Computed values

formula	space group	functional	V/N [Å³/atom]
CuAu-ordered AlGaAs2	P-4m2	GFN1-xTB (tight binding)	22.8